DFT results

- BaSr<sub>2</sub>S<sub>3</sub> (Immm, no. 71): HSE06 computed direct band gap 2.769 eV
- Pb<sub>4</sub>CdTe<sub>5</sub> (Immm, no. 71): PBEsol bulk modulus B<sub>0</sub> 46 GPa
- MoPtAl<sub>2</sub> (P4/mmm, no. 123), (001) in-plane biaxial strain of -1%: PBEsol (remark: without LO-TO splitting) highest phonon wavenumber at q = 0 (without LO–TO splitting) 363 1/cm
- BaVAsO<sub>6</sub> (P312, no. 149): PET-OMAD-S (machine-learned potential) bulk modulus B<sub>0</sub> 100 GPa
- HfSnPtSe6 (R3): rVV10 (remark: without LO-TO splitting) highest phonon wavenumber at q = 0 (without LO–TO splitting) 208 1/cm
- C16 Zr<sub>2</sub>Ni (I4/mcm, no. 140): PET-OMat-S (machine-learned potential) (remark: without LO-TO splitting) highest phonon wavenumber at q = 0 (without LO–TO splitting) 206 1/cm
- Rb<sub>2</sub>InLuS<sub>4</sub> (P2/m, no. 10), lattice fixed to that of Rb<sub>2</sub>InScS<sub>4</sub>: PBEsol (remark: without LO-TO splitting) highest phonon wavenumber at q = 0 (without LO–TO splitting) 294 1/cm
- Y<sub>2</sub>LuAlO<sub>6</sub> (R-3, no. 148), (10-10) in-plane biaxial strain of +2%: HSE06+BSE real part of the complex refractive index at 589 nm with excitonic effects 2.077